Simulation summary

When a sheet of SnPtS4 [C2/m] (1 layer) is calculated with MACE-MPA-0 (machine-learned potential) (remark: doubtful: it includes the strain energy of another functional's geometry), the formation energy per atom is -0.4 eV per atom. When Pd$_{4}$Ni$_{2}$Ge$_{3}$ [Amm2] is calculated with DFT (LDA), the formation energy per atom is -0.5 eV per atom. We ran PET-OMat-S (machine-learned potential) on TaW [Cmme] and found that its formation energy per atom is 0.0 eV per atom. When Ti$_{3}$MoSi$_{2}$C$_{6}$ [C2] is calculated with r2SCAN+D3(BJ)-ATM, the formation energy per atom is -0.1 eV per atom. When CO$_{2}$ [P3$_{1}$21] is calculated with PBE+D3(BJ) (remark: doubtful: it includes the strain energy of another functional's geometry), the formation energy per atom is -0.8 eV per atom. We ran r2SCAN+rVV10 on C15 SrPt$_{2}$ (remark: doubtful: it includes the strain energy of another functional's geometry) and found that its formation energy per atom is -0.9 eV per atom. When ScGa$_{2}$Al$_{3}$N$_{6}$ [Cm] is calculated with DFT-PBEsol, the formation energy per atom is -1.2 eV per atom. When chalcopyrite-type ZnGeP$_{2}$ is calculated with DFT-r2SCAN, the formation energy per atom is -0.3 eV per atom. When it is measured, the formation enthalpy is -96.7 kJ/mol. We ran revPBE on GaAl4P3As2 [Imm2] (remark: doubtful: it includes the strain energy of another functional's geometry) and found that its formation energy per atom is -0.5 eV per atom. When Pt3NiFeY [P-6m2, #187] is calculated with DFT-r2SCAN (remark: doubtful: it includes the strain energy of another functional's geometry), the formation energy per atom is -0.6 eV per atom. We ran SevenNet-0 (machine-learned potential) on YSc$_{4}$Al$_{2}$N$_{7}$ [Cm] and found that its formation energy per atom is -1.6 eV per atom. When Ba2SrSi6 [P-3m1] is calculated with DFT (LDA) (remark: doubtful: it includes the strain energy of another functional's geometry), the formation energy per atom is -0.4 eV per atom. We ran MACE-MPA-0+D3(BJ) (machine-learned potential) on Ga$_{3}$As$_{2}$Sb [Cc] and found that its formation energy per atom is -0.2 eV per atom. We ran PET-OMat-S (machine-learned potential) on Sc2AlN3 [Immm] and found that its formation energy per atom is -1.6 eV per atom. When a 2D sheet of PtP$_{2}$SnSe$_{6}$ [C2] (1-layer-thick film) is calculated with rev-vdW-DF2, the formation energy per atom is -0.1 eV per atom. We ran DFT-PBEsol on ordered ZnTe$_{0.75}$Se$_{0.25}$ [P-43m] and found that its formation energy per atom is -0.5 eV per atom. When SrZrNb$_{2}$O$_{8}$ [C2] is calculated with DFT (LDA) (remark: doubtful: it includes the strain energy of another functional's geometry), the formation energy per atom is -3.3 eV per atom. We ran DFT-PBE on OsFe2NiB4 [Pm] and found that its formation energy per atom is -0.3 eV per atom. When ordered Si$_{0.5}$Ge$_{0.5}$C [P31m] is calculated with WC (remark: doubtful: it includes the strain energy of another functional's geometry), the formation energy per atom is 0.3 eV per atom. When a 2D sheet of PtTe [R-3m] (1-layer-thick film) is calculated with DFT (LDA) (remark: doubtful: it includes the strain energy of another functional's geometry), the formation energy per atom is -0.2 eV per atom. When LaB$_{5}$C [P4mm] is calculated with PET-MAD-S 1.6 (machine-learned potential), the formation energy per atom is -0.4 eV per atom. When NbSnS$_{2}$Se$_{2}$ [Pm] is calculated with DFT-PBEsol (remark: doubtful: it includes the strain energy of another functional's geometry), the formation energy per atom is -0.6 eV per atom. When Rb$_{3}$CuO$_{2}$ [P2$_{1}$/c] is calculated with MACE-MPA-0 (machine-learned potential), the formation energy per atom is -1.1 eV per atom. We ran SevenNet-0 (machine-learned potential) on In$_{2}$Al$_{2}$SiO$_{8}$ [C2/m] and found that its formation energy per atom is -2.3 eV per atom.